{"formula": "neutral Be atom interacting with a neutral Cr atom in vacuum", "case": "lowest electronic state found, relative to the separate atoms", "xc": "scalar-relativistic LDA", "remark": "not checked against measurements", "energy relative to the separated atoms at R = 2.2 Å [eV]": -1.170}
{"formula": "low-density a-InGaZnO4 model with ρ = 5.53 g·cm⁻³", "case": "O atom (bonded to 1 In, 1 Ga and 1 Zn; to 1 In, 1 Ga and 2 Zn without the defect; 1.81 Å from the defect) at interstitial H (charge -1; as a hydroxyl; nearest metals Zn at 2.3 Å, In at 2.6 Å, Zn at 2.9 Å, In at 2.9 Å and Ga at 2.9 Å)", "xc": "LAK on r²SCAN geometries", "remark": "such values missed their lab check; a learned potential made the glass; metals trap two of the electrons, and in HSE06 such forms are almost never as stable as charge +1", "¹⁷O quadrupolar coupling constant C_Q [MHz]": -3.77}
{"formula": "AlH2Br(ads) → AlH2(ads) + Br(ads) on the Mo(110) surface", "xc": "r²SCAN+rVV10//rev-vdW-DF2", "remark": "the same calculation in rev-vdW-DF2 missed its lab check; only an estimate, as no saddle converged", "activation energy (E_a) relative to the adsorbed reactant state [eV]": 0.16, "apparent activation energy relative to the gas-phase reactant [eV]": -3.33}
{"formula": "cerium-doped Hf0.5Zr0.5O2, monoclinic P21/c polymorph, 12.5% cation-site doping", "case": "clamped to the polar phase's (111) plane at +2% biaxial strain, in its own lowest orientation, one quasi-random Hf14Zr14Ce4O64 cell", "xc": "r²SCAN+rVV10", "effective coordination number of Ce": 6.6, "average bond length l_av of Ce [Å]": 2.255, "effective coordination number of Hf": 6.7, "average bond length l_av of Hf [Å]": 2.133, "effective coordination number of Zr": 6.6, "average bond length l_av of Zr [Å]": 2.145}
{"formula": "atomic oxygen adsorbed on the Ni–Si-terminated (111) surface of NiSi", "case": "axes b < a < c, the most weakly bound atom of an adsorbed layer of 5.2 O atoms/nm² (4 per cell), with the others left on the surface, most stable site", "xc": "rev-vdW-DF2", "remark": "the layer reconstructs the surface, and other reconstructions may be lower", "maximum host-atom displacement induced by all O atoms in the cell [Å]": 1.21, "elastic energy stored in the cell's host lattice by all its oxygen atoms [eV]": 1.68}
{"formula": "Al-substituted polar orthorhombic HfO2 with Al on 12.5% of cation sites and 3.12% of the O sites vacant to compensate it", "case": "(001) film at +2% biaxial strain, one quasi-random Hf28Al4O62 cell, single domain, axis 1 the long one and 3 along the polarization as counted from fluorite", "xc": "r²SCAN+rVV10", "remark": "not checked against measurements; a more distorted form of the stress-free polar phase is lower", "elastic stiffness C44 [GPa]": 80, "elastic stiffness C55 [GPa]": 22, "elastic stiffness C66 [GPa]": 67}
{"formula": "the reaction Ru(CH2CHCH2)2* + O* → Ru(CH2CHCH2)(CH2CHCH)* + OH* on Ru(0001)", "xc": "r²SCAN+rVV10//rev-vdW-DF2", "remark": "the same calculation in rev-vdW-DF2 missed its lab check; a lower path, on which other bonds change too, may exist; the barrier may be far too high, as the path may not begin at the reactant's lowest pose", "transition-state energy relative to the separately adsorbed reactants [eV]": 1.87}
{"formula": "SiO2 film on Si3N4", "case": "Si atom (bonded to 4 N at 1.68 to 1.82 Å; 0.0 Å from the defect's centre; 6.4 Å into the amorphous Si3N4 from the interface) at a Si dangling bond (backed by three N) (charge +1; 6.4 Å into the amorphous Si3N4 from the interface) in a stack", "xc": "r²SCAN ΔSCF on HSE06 geometries", "remark": "atoms' shifts narrowly missed their lab check; one small model of the interface; the frozen core made Si's shifts 12% too large in test molecules", "ΔBE(Si 2p) vs. the interior mean of defect-free amorphous Si3N4 [eV]": 0.86}
{"formula": "zinc-blende SiGe", "case": "gallium-hydrogen pair (Ga_{Si}–H_{i}), an ordered alloy, charge 0, atom: Ge with 3 Si at 2.38 to 2.39 Å and 1 Ga at 2.39 Å, 2.4 Å from the defect", "xc": "PBEsol ΔSCF on r²SCAN geometries", "remark": "such values missed their lab check; one k-point can split like atoms by about 0.3 eV", "Ge 2p binding energy shift with respect to the pristine bulk [eV]": -0.23}
{"formula": "2H-WS2", "sg": "No. 194", "case": "tantalum interstitial defect (Ta_{i})", "xc": "DFT-HSE06", "remark": "a lower state may be missing; a further charge may be stable; this method missed its lab check", "max. stable charge state q [e]": 2}
{"formula": "free-standing (100) slab of tetragonal (P42/nmc) Hf0.5Zr0.5O2 with 8 cation layers", "case": "indexed on a 3.6 × 3.6 × 5.2 Å cell, Hf and Zr in alternate planes, with 2 H2O taken up on each face per 37 Å² cell", "xc": "LDA on r²SCAN+rVV10 geometries", "remark": "not checked against measurements; sensitive to the arrangement of H", "size of the vacuum-level shift from one face to the other [eV]": 0.00}
{"formula": "electron-impact ion-pair formation from gas-phase As(SH) giving As⁺ + SH⁻", "xc": "r²SCAN-D4//ωB97X-D3(BJ)", "remark": "not checked against measurements; an atom's spin-orbit lowering may be too small", "thermochemical threshold at 0 K [eV]": 10.37}
{"formula": "gaseous Bi(SiH3)3", "case": "name: tris(silyl)bismuth", "xc": "ωB97M-V//ωB97X-D3(BJ)", "remark": "not checked against measurements", "first vertical ionization energy [eV]": 8.69, "AIE [eV]": 7.80, "adiabatic electron affinity (AEA) [eV]": 0.37, "negative-ion vertical detachment energy [eV]": 1.45}
{"formula": "bare Cu(111)", "case": "Cl atom (bonded to Mo, and to Cu of the surface) of intact adsorbed MoO2Cl2, coverage 1.14 per nm²", "xc": "r²SCAN+rVV10", "remark": "partly dissociated, with a bond stretched by over 18%; at best metastable, as a reacted form is lower", "bonded Cl–Mo distance [Å]": 2.33, "Cl–Cu bond length to the surface [Å]": 2.56, "height above the topmost non-hydrogen atom of the adsorbate-free surface [Å]": 2.7}
{"formula": "the aqueous cleavage of the Al-O bond of Al(OH)2(H2O)-OAl(OH)2(H2O) (a cluster model of Al2O3) by NH3", "case": "3 further explicit waters, etchant at 1 mol/L, a path on which the metal first binds the new group", "xc": "ωB97M-V/SMD//B3LYP-D4", "remark": "this method missed its lab check; the metal has fewer neighbors than in many solids, so may react far more easily than its film; the metal may hold too few waters; ωB97M-V's barriers on metals are below measured ones; forms with a further bridge, which can be much lower, were left out", "gas-phase electronic energy term in the Gibbs free energy barrier ΔG‡ at 25 °C [kJ/mol]": 70.5, "implicit-solvent correction to the activation free energy at 25 °C [kJ/mol]": -23.1, "vibrational zero-point term in the activation Gibbs energy at T = 25 °C [kJ/mol]": -0.3, "ΔH_therm contribution to ΔG‡(25 °C) [kJ/mol]": -2.9, "−TΔS‡ at 25 °C [kJ/mol]": 5.7}
{"formula": "clean β-Si3N4(0001) surface", "case": "C atom (in C5H7O2; bonded to O and 2 C, and to N of the surface; one of 2 alike) of reacted acetylacetone (enol) (split into C5H7O2 (on N and Si) and H (on N)), coverage 0.67 per nm²", "xc": "HSE06 ΔSCF on r²SCAN+rVV10 geometries", "remark": "its lab check passed, but had no case like this; the surface is metastable, as it has a lower form; other products may be lower", "binding energy E_b of the carbon 1s level with respect to the vacuum level of the surface without adsorbates (calibrated to one measured line) [eV]": 293.25}
{"formula": "Ni", "sg": "No. 225", "case": "Ag impurity on the (111) surface, unreconstructed, with the A step (close-packed, with a square microfacet), on the vicinal (557) surface with terraces 12.0 Å wide, one Ag per 7.3 Å of step", "xc": "RPBE on rescaled PBEsol geometries", "remark": "not checked against measurements", "E_terrace − E_step (total energies at the most stable site of each kind, positive if the step is preferred) [eV]": 0.43, "ΔE_step per unit step length (Ag, terrace → step) [meV/Å]": -57, "log10 enrichment factor of the preferred step site over the preferred terrace site from dilute-limit Boltzmann statistics at 25 °C": 7.3, "log10 enrichment factor of the preferred step site over the preferred terrace site from dilute-limit Boltzmann statistics at 200 °C": 4.6, "log10 enrichment factor of the preferred step site over the preferred terrace site from dilute-limit Boltzmann statistics at 400 °C": 3.2}
{"formula": "P21/c-phase ZrO2 with 6.25% of cation sites Al, 6.25% of cation sites Y and 3.12% of O sites vacant to compensate charge", "case": "stress-free, one quasi-random Zr28Al2Y2O62 cell", "xc": "HSE06 on r²SCAN+rVV10 geometries", "remark": "not checked against measurements; a more distorted form of the stress-free polar phase is lower", "E − E_Pca2_1 [meV per formula unit]": -65.1}
{"formula": "gas-phase dissociative ionization e⁻ + SiH3CH2SiH2Me → SiH3CHSiH2CH3 + H⁺ + 2 e⁻", "case": "parent molecule: 1,3-disilabutane", "xc": "B2GP-PLYP-D3(BJ)//ωB97X-D3(BJ)", "remark": "not checked against measurements", "thermochemical threshold at 0 K [eV]": 17.69}
{"formula": "amorphous indium-zinc oxide (1:3 In:Zn)", "case": "Zn atom (neighbours O at 1.95, 1.98 and 1.99 Å; H at 1.64 Å; nearest metal Zn at 2.77 Å; 1.64 Å from the defect) at an O vacancy holding two H (charge 0; as two H on metals; the missing O was bonded to 1 In and 3 Zn; nearest metals Zn at 1.9 Å, Zn at 2.1 Å, Zn at 2.2 Å, In at 2.3 Å and Zn at 3.0 Å)", "xc": "LAK ΔSCF on r²SCAN geometries", "remark": "not checked against measurements; a learned potential made the glass", "core-electron binding energy shift ΔCEBE of Zn 2p from the Zn mean in the defect-free film [eV]": -0.03}
{"formula": "monoclinic ZrO2", "case": "hafnium-hydrogen pair (Hf_{Zr}–H_{i}), charge -1, C1 symmetry, atom: the defect's H, with 3 Zr and 4 O as neighbours", "xc": "DFT-r2SCAN", "ω_E (stiffest axis, all other atoms clamped) [cm-1]": 1427, "second-highest vibrational wavenumber from the single-atom partial Hessian (all other atoms frozen) [cm-1]": 1336, "ν̃_E (softest axis, all other atoms fixed) [cm-1]": 887}
{"formula": "HfSiO4", "sg": "I41/amd", "case": "vacancy of Si next to interstitial H, charge -3", "xc": "DFT-r2SCAN", "remark": "such values missed their lab check", "O 1s ΔBE (initial state, defective minus perfect crystal, 2-atom average at 3.3 Å from the defect center) [eV]": -0.90, "Si 2p binding energy shift relative to defect-free bulk in the initial-state approximation (single atom 3.4 Å from the defect centre) [eV]": -0.77, "O 1s binding energy shift relative to defect-free bulk in the initial-state approximation (single atom 3.4 Å from the defect centre) [eV]": -0.87, "O 1s binding energy shift relative to defect-free bulk in the initial-state approximation (single atom 3.7 Å from the defect centre) [eV]": -0.90}
{"formula": "AuCu3-type YSn3", "sg": "No. 221", "case": "r2SCAN structure", "xc": "DFT-PBEsol", "G/A (ballistic) across (001) [×10¹⁵ S/m²]": 0.823, "G/A (ballistic) across (110) [×10¹⁵ S/m²]": 0.793, "G/A (ballistic) across (111) [×10¹⁵ S/m²]": 0.790}
{"formula": "dissociation step cyclo[CH(O)CHCHCHCHCH]_ads → C6H6_ads + O_ads on the Ir(111) slab", "xc": "optB88-vdW//rev-vdW-DF2", "remark": "not checked against measurements", "reaction energy with each species adsorbed separately [eV]": -0.48}
{"formula": "Al(OEt)3 adsorbed on hydroxylated α-Al2O3(0001), with 15.3 bridging OH per nm²", "case": "coverage 0.73 per nm², intact", "xc": "rev-vdW-DF2//r²SCAN+rVV10", "remark": "not checked against measurements; counts from the monomer, though the vapour can be largely dimers", "binding energy to the surface (negative if bound) [eV]": -2.62}
{"formula": "a free-standing (110) film of 6 cation layers cut from tetragonal (P42/nmc) HfO2", "case": "indexed on a 3.6 × 3.6 × 5.2 Å cell, with 1 × (O added as a peroxide) on each face per 26 Å² cell", "xc": "r²SCAN+rVV10", "remark": "not checked against measurements; it may have no barrier to the lower form; only metastable", "surface stress along the 5.04 Å cell edge (tensile positive) [N/m]": 3.54, "transverse surface stress (90° to the 5.04 Å cell axis, tensile > 0) [N/m]": 5.25, "magnitude of the surface shear stress along the 5.04 Å cell edge [N/m]": 0.07}
{"formula": "adsorbed Al(CH3)2Cl on Al-terminated Al3Ta(110)", "xc": "optB88-vdW//rev-vdW-DF2", "remark": "the same calculation in rev-vdW-DF2 missed its lab check", "ΔE_ads (negative for stable adsorption) [eV]": -1.48, "E_f (vs. Al(s), CH4(g), HCl(g), H2(g)) [eV]": -1.55}
{"formula": "Si", "case": "carbon–vacancy pair (C_{Si}–V_{Si}), net spin 1 μB at charge -1 and 0 μB at charge -2", "xc": "DD-r²SCAN", "remark": "the spin is unsure; a lower electronic state was found; such values missed their lab check", "photoluminescence linewidth at 0 K for recombination of a valence-band hole with the defect in charge state -2 [eV]": 0.08}
{"formula": "oxygen vacancy in amorphous indium–gallium–zinc oxide (In:Ga:Zn atomic ratio 2:3:1)", "case": "174-atom sample no. 7, Fermi level at the conduction band minimum, against ½O2", "xc": "DFT-HSE06", "remark": "a learned potential made the glass; not checked against measurements; a lower path may be missing", "formation plus migration energy for long-range diffusion, from the lowest-energy site, charge state +2 [eV]": 3.69}
{"formula": "bare TiN (100) substrate", "case": "Mo atom (bonded to 6 F, and to N of the surface) of intact adsorbed MoF6, coverage 0.86 per nm²", "xc": "r²SCAN ΔSCF on r²SCAN+rVV10 geometries", "remark": "its lab check passed, but had no case like this; its calibration, in a metal, may not carry over; less sure for a transition metal in a compound", "Mo 3d5/2 core-electron binding energy (CEBE) from E_F on a scale anchored to one measured line [eV]": 230.12}
{"formula": "gas-phase dissociation BMe2(NH3) → BMe2 + NH3", "xc": "CCSD(T)//ωB97X-D3(BJ)", "remark": "not checked against measurements", "BDE(0 K) [eV]": 0.82}
{"formula": "InP", "sg": "No. 216", "case": "under a constant hydrostatic pressure of 4 GPa, in tension along [111], other stresses relaxed, stress and strain counted from the hydrostatic state", "xc": "RPBE", "remark": "past the first instability in r2SCAN", "σ_true at 17.5% tensile strain [GPa]": 14.0, "σ_true at 18.8% tensile strain [GPa]": 14.1, "σ_true at 20% tensile strain [GPa]": 14.1, "σ_true at 21.2% tensile strain [GPa]": 13.7, "σ_true at 22.5% tensile strain [GPa]": 13.2}